DFT results

Calculations on F on C's site next to Ti on Si's site in 4H-SiC in P63mc (4H polytype, charge 0, spin 1/2, on the hexagonal site of Si and the quasi-cubic site of C, about Cs symmetry, nucleus: C with 4 Si at 1.85 to 1.89 Å, 3.53 Å from the atom with the most spin, mean of 2 alike) with r2SCAN on HSE06 geometries yield a net spin on the atom (in its Voronoi cell) of 0.018 electrons.

With PBEsol on HSE06 geometries, we obtain for the Hf_Si–Hf_Si complex in quartz (SiO2) in P3_221, no. 154 (charge -1, spin 1/2, about C1 symmetry, nucleus: Si with 4 O at 1.58 to 1.63 Å, 5.15 Å from the atom with the most spin) a net spin on the atom (in its Voronoi cell) of 0.005 electrons.

With HSE06, we obtain for Al on Hf's site next to Sc on Hf's site in monoclinic HfO2 in P21/c (charge -1, spin 1/2, about C1 symmetry, nucleus: Hf with 7 O at 2.03 to 2.28 Å, 3.68 Å from the atom with the most spin) (remark: this charge is never the stable one) a net spin on the atom (in its Voronoi cell) of 0.001 electrons.

Calculations on Tc on Zr's site in monoclinic ZrO2 in P21/c (charge -1, spin 1, about C1 symmetry, nucleus: Zr with 7 O at 2.06 to 2.28 Å, 3.34 Å from the atom with the most spin) with r2SCAN on HSE06 geometries yield a net spin on the atom (in its Voronoi cell) of 0.005 electrons.